Simulation summary

Formula	Space group	Functional	Result
Cs2AgScCl6	Fm-3m	r²SCAN+rVV10	density ρ 3.75 g cm⁻³; decomposition energy (negative if stable) -20 meV atom⁻¹; E_coh 3.86 eV per atom
Al3BN4	Cm	r2SCAN	density ρ 3.30 g cm⁻³; decomposition energy (negative if stable) 259 meV atom⁻¹; E_coh 5.82 eV per atom
Ta5Ge	Cmmm	r2SCAN	density ρ 15.48 g cm⁻³; decomposition energy (negative if stable) 104 meV atom⁻¹; E_coh 7.40 eV per atom; electronic DOS g(EF) 0.58 per eV per atom
Th2BiP	R-3m	r2SCAN	density ρ 9.94 g cm⁻³; decomposition energy (negative if stable) -33 meV atom⁻¹; E_coh 5.66 eV per atom; electronic DOS g(EF) 0.31 per eV per atom